Simulation summary

r²SCAN+rVV10 predicts that SnGeSe2 (Pmc2_1) has a bulk modulus K of 30 GPa.
r2SCAN gives LaNiSnH2 (P6_3/mmc) a bulk modulus K of 88 GPa.
r2SCAN gives CsCa3O (P4/nmm) a bulk modulus K of 7 GPa.
r²SCAN+rVV10 gives MgCdGe2P4 (I-4) a bulk modulus K of 75 GPa.
r²SCAN+rVV10 gives CaPdAs (Pnma) a bulk modulus K of 90 GPa.
r2SCAN gives Sr23O22(O2)2 (P4/mmm) a bulk modulus K of 84 GPa.
PBEsol predicts that C40 TaGe2 (P6_422) has a bulk modulus K of 166 GPa.
r2SCAN predicts that Li6InN3 (Pnma) has a bulk modulus K of 81 GPa.
r2SCAN predicts that ScPt3 (P6_3/mmc) has a bulk modulus K of 212 GPa.
r2SCAN gives Ni4Al5S (I4/mmm) a bulk modulus K of 47 GPa.
r2SCAN predicts that Mg6Ti2N (P-3m1) has a bulk modulus K of 61 GPa.
r2SCAN gives HfAl8C7 (R3m) a bulk modulus K of 173 GPa.